a collision-limit estimate on PBE0-D3(BJ) predicts that the gas-phase reaction ZrCl(NH2)3 → ZrCl(NH2)2 + NH2 (remark: not checked against measurements) has a log10 of an upper bound on the high-pressure rate constant in s⁻¹ (200 °C) of -26.3, a log10 of an upper bound on the high-pressure rate constant in s⁻¹ (300 °C) of -18.6 and a log10 of an upper bound on the high-pressure rate constant in s⁻¹ (400 °C) of -13.2. a collision-limit estimate on ωB97M-V//PBE0-D3(BJ) gives the gas-phase reaction PPh3 → PPh2 + Ph (remark: not checked against measurements) a log10 of an upper bound on the high-pressure rate constant in s⁻¹ (200 °C) of -17.5, a log10 of an upper bound on the high-pressure rate constant in s⁻¹ (300 °C) of -10.8 and a log10 of an upper bound on the high-pressure rate constant in s⁻¹ (400 °C) of -6.1. a collision-limit estimate on PBE0-D3(BJ) predicts that the gas-phase reaction ScCl2(NH2) → ScCl2 + NH2 (remark: not checked against measurements) has a log10 of an upper bound on the high-pressure rate constant in s⁻¹ (200 °C) of -27.7, a log10 of an upper bound on the high-pressure rate constant in s⁻¹ (300 °C) of -19.7 and a log10 of an upper bound on the high-pressure rate constant in s⁻¹ (400 °C) of -14.2. a collision-limit estimate on PBE0-D3(BJ) gives the gas-phase reaction Ca(OiPr)2 → Ca(OiPr) + OiPr (remark: not checked against measurements) a log10 of an upper bound on the high-pressure rate constant in s⁻¹ (200 °C) of -23.8, a log10 of an upper bound on the high-pressure rate constant in s⁻¹ (300 °C) of -16.4 and a log10 of an upper bound on the high-pressure rate constant in s⁻¹ (400 °C) of -11.2. a collision-limit estimate on r2SCAN-D4//PBE0-D3(BJ) gives the gas-phase reaction Ir(allyl)(chd) → Ir(allyl) + chd (chd: 1,3-cyclohexadiene) (remark: not checked against measurements) a log10 of an upper bound on the high-pressure rate constant in s⁻¹ (200 °C) of -16.5, a log10 of an upper bound on the high-pressure rate constant in s⁻¹ (300 °C) of -10.2 and a log10 of an upper bound on the high-pressure rate constant in s⁻¹ (400 °C) of -5.8. a collision-limit estimate on PBE0-D3(BJ) predicts that the gas-phase reaction SnF4(NHMe2) → SnF4 + HNMe2 (remark: not checked against measurements) has a log10 of an upper bound on the high-pressure rate constant in s⁻¹ (200 °C) of 3.5, a log10 of an upper bound on the high-pressure rate constant in s⁻¹ (300 °C) of 6.1 and a log10 of an upper bound on the high-pressure rate constant in s⁻¹ (400 °C) of 7.8. a collision-limit estimate on ωB97M(2)//PBE0-D3(BJ) predicts that the gas-phase reaction SnCl3I → SnCl2I + Cl (remark: not checked against measurements) has a log10 of an upper bound on the high-pressure rate constant in s⁻¹ (200 °C) of -20.6, a log10 of an upper bound on the high-pressure rate constant in s⁻¹ (300 °C) of -13.9 and a log10 of an upper bound on the high-pressure rate constant in s⁻¹ (400 °C) of -9.3. a collision-limit estimate on r2SCAN-D4//PBE0-D3(BJ) predicts that the gas-phase reaction LaCp2H → LaCp2 + H (remark: not checked against measurements) has a log10 of an upper bound on the high-pressure rate constant in s⁻¹ (200 °C) of -15.0, a log10 of an upper bound on the high-pressure rate constant in s⁻¹ (300 °C) of -9.6 and a log10 of an upper bound on the high-pressure rate constant in s⁻¹ (400 °C) of -5.9. a collision-limit estimate on ωB97M-V//PBE0-D3(BJ) predicts that the gas-phase reaction HfCl(OH)3 → Hf(OH)3 + Cl (remark: not checked against measurements) has a log10 of an upper bound on the high-pressure rate constant in s⁻¹ (200 °C) of -40.9, a log10 of an upper bound on the high-pressure rate constant in s⁻¹ (300 °C) of -31.0 and a log10 of an upper bound on the high-pressure rate constant in s⁻¹ (400 °C) of -24.0. a collision-limit estimate on PBE0-D3(BJ) predicts that the gas-phase reaction Ru(guan)3 → Ru(guan)2 + guan (guan: N,N'-diisopropyl-2-dimethylamidoguanidinato) (remark: not checked against measurements) has a log10 of an upper bound on the high-pressure rate constant in s⁻¹ (200 °C) of -3.9, a log10 of an upper bound on the high-pressure rate constant in s⁻¹ (300 °C) of 0.7 and a log10 of an upper bound on the high-pressure rate constant in s⁻¹ (400 °C) of 4.0. a collision-limit estimate on r2SCAN-D4//PBE0-D3(BJ) predicts that the gas-phase reaction W(CO)5(NMe3) → W(CO)5 + NMe3 (remark: not checked against measurements) has a log10 of an upper bound on the high-pressure rate constant in s⁻¹ (200 °C) of 3.5, a log10 of an upper bound on the high-pressure rate constant in s⁻¹ (300 °C) of 6.3 and a log10 of an upper bound on the high-pressure rate constant in s⁻¹ (400 °C) of 8.3. a collision-limit estimate on r2SCAN-D4//PBE0-D3(BJ) predicts that the gas-phase reaction ZrH4 → ZrH3 + H (remark: not checked against measurements) has a log10 of an upper bound on the high-pressure rate constant in s⁻¹ (200 °C) of -15.3, a log10 of an upper bound on the high-pressure rate constant in s⁻¹ (300 °C) of -9.7 and a log10 of an upper bound on the high-pressure rate constant in s⁻¹ (400 °C) of -5.7. a collision-limit estimate on ωB97M-V//PBE0-D3(BJ) predicts that the gas-phase reaction CoCp(C2H4)(CO) → CoCp(C2H4) + CO (remark: not checked against measurements; unsure, as CCSD(T) disagrees) has a log10 of an upper bound on the high-pressure rate constant in s⁻¹ (200 °C) of 9.5, a log10 of an upper bound on the high-pressure rate constant in s⁻¹ (300 °C) of 11.1 and a log10 of an upper bound on the high-pressure rate constant in s⁻¹ (400 °C) of 12.3. a collision-limit estimate on CCSD(T)//PBE0-D3(BJ) predicts that the gas-phase reaction CuCp(PMe3) → CuCp + PMe3 (remark: not checked against measurements) has a log10 of an upper bound on the high-pressure rate constant in s⁻¹ (200 °C) of -6.9, a log10 of an upper bound on the high-pressure rate constant in s⁻¹ (300 °C) of -2.4 and a log10 of an upper bound on the high-pressure rate constant in s⁻¹ (400 °C) of 0.7. a collision-limit estimate on r2SCAN-D4//PBE0-D3(BJ) gives the gas-phase reaction BH2(OiPr) → BH2 + OiPr (remark: not checked against measurements) a log10 of an upper bound on the high-pressure rate constant in s⁻¹ (200 °C) of -43.1, a log10 of an upper bound on the high-pressure rate constant in s⁻¹ (300 °C) of -32.3 and a log10 of an upper bound on the high-pressure rate constant in s⁻¹ (400 °C) of -24.6. a collision-limit estimate on r2SCAN-D4//PBE0-D3(BJ) predicts that the gas-phase reaction GaH2Cl → GaHCl + H (remark: not checked against measurements) has a log10 of an upper bound on the high-pressure rate constant in s⁻¹ (200 °C) of -18.0, a log10 of an upper bound on the high-pressure rate constant in s⁻¹ (300 °C) of -11.9 and a log10 of an upper bound on the high-pressure rate constant in s⁻¹ (400 °C) of -7.6.